Simulation summary

A F–Sc defect pair (F<sub>O</sub>–Sc<sub>Hf</sub>) in monoclinic HfO<sub>2</sub> (P2<sub>1</sub>/c) (charge -1, spin 1/2, on the O site with 3 Hf at a mean 2.08 Å, about C1 symmetry, nucleus: Hf with 7 O at 2.04 to 2.24 Å, 3.54 Å from the atom with the most spin) was studied in HSE (remark: hardly checked against measurements for such a metal; the orbital term is left out, and may be large; the isotropic part lacks core polarization), where its ¹⁷⁷Hf principal hyperfine coupling constant (smallest in magnitude) equals 11.1 MHz, its hafnium-177 hyperfine interaction tensor eigenvalue with the middle absolute value equals 12.0 MHz and its ¹⁷⁷Hf HFC principal value A<sub>ii</sub> (greatest in magnitude) equals 12.3 MHz.